Calculated properties

[HSE06] MnB4 (manganese boride) [Immm], up-up-down spin configuration: D(E) averaged from about 0.4 eV below to about 0.4 eV above E_F = 0.045 states/eV per atom, spin polarization near the Fermi level = 3.40 %, maximum local spin moment = 0.864 μB
[LDA] W2VS4Se2 [P3m1], spin polarisation off: D(E) averaged from about 0.4 eV below to about 0.4 eV above E_F = 0.287 states/eV per atom
[PBEsol] CoNiAl12 intermetallic [P-1], -1.2% strain applied along the [001] axis: D(E) averaged from about 0.4 eV below to about 0.4 eV above E_F = 0.411 states/eV per atom, total energy per atom referenced to zero strain = 0.619 meV per atom, longitudinal stress in uniaxial tension (+) or compression (−) = -1.092 GPa
[r2SCAN+D3(BJ)] Al3B3N5Sb [Cm], pressurized to 2.5 GPa (remark: doubtful: the k-mesh, or the interpolation on it, may be too coarse): D(E) averaged from about 0.4 eV below to about 0.4 eV above E_F = 0.145 states/eV per atom
[MS1] FePd8 intermetallic [I4/mmm], magnetic ordering: ferromagnetic: D(E) averaged from about 0.4 eV below to about 0.4 eV above E_F = 0.857 states/eV per atom, spin polarization near the Fermi level = -29.22 %, maximum local spin moment = 3.540 μB
[optB86b-vdW] AgAuCu4 intermetallic [C2/m], -1.5% strain applied along the [010] axis: D(E) averaged from about 0.4 eV below to about 0.4 eV above E_F = 0.280 states/eV per atom
[PBEsol] Cd6SSe4Te [P3m1]: D(E) averaged from about 0.4 eV below to about 0.4 eV above E_F = 0.209 states/eV per atom
[SOGGA] Mo16AgAu intermetallic [C2/m], +1.6% strain applied along the [100] axis: D(E) averaged from about 0.4 eV below to about 0.4 eV above E_F = 0.868 states/eV per atom